Simulation summary

Compound, Space group, Case, Method, Calculated widest gap near the Fermi level [eV], Calculated gap between filled and empty levels [eV], Net spin moment of the cell [μB], Largest spin moment on one atom [μB], expt.
HfNCl, R-3m, "V_Hf[0], under +1.6% of biaxial strain in the (0001) plane (on the ordered crystal's own axes), 24-atom cell", HSE06@PBE, 2.354, 1.148, 2, 0.187, "undoped HfNCl (β, R-3m): band gap 3.5 eV (indirect, approximate)"